DFT results

- Sr5Pd2Au [I4/mcm]: r²SCAN number of interstitial electrons per formula unit 0.10
- LiMnInF6 [P42nm, #102]: r2SCAN+U density-of-states mass of conduction electrons 0.36 mₑ, conduction band effective density of states N_c at 300 K 5.5e+18 cm^-3, energy offset of the next same-spin conduction band 1.29 eV, energy distance to the bottom of the conduction band of opposite spin 0.31 eV, hole effective mass 4.0 mₑ, density-of-states mass m_d* for holes 15 mₑ
- LaNi2Ge2 [I4/mmm, #139]: r²SCAN R(450 nm) 42 %, R(550 nm) 41 %, R(633 nm) 42 %, R(650 nm) 42 %
- LaNiGa2 [Cmmm]: r²SCAN elastic tensor component C44 52.3 GPa, elastic tensor component C55 28.6 GPa, elastic tensor component C66 59.2 GPa
- MnAgAu6 [Amm2, #38]: r²SCAN manganese 3d occupation number per atom 5.4, centroid of the occupied Mn 3d PDOS (E_F = 0) -3.78 eV, silver 4d occupation number per atom 9.9, centroid of the occupied Ag 4d PDOS (E_F = 0) -4.78 eV, gold 5d occupation number per atom 9.8, centroid of the occupied Au 5d PDOS (E_F = 0) -4.45 eV
- ScTiNiIr [F-43m, #216]: r²SCAN calculated band gap including spin-orbit coupling 0.00 eV
- ScPdZn [P-62m]: r²SCAN density of states at the Fermi level 0.77 per eV per atom
- Y3Ni2Ge2 [Immm, #71]: r²SCAN mean net atomic charge of Y from Bader analysis 1.65 e, mean net atomic charge of Ni from Bader analysis -0.91 e, mean net atomic charge of Ge from Bader analysis -1.56 e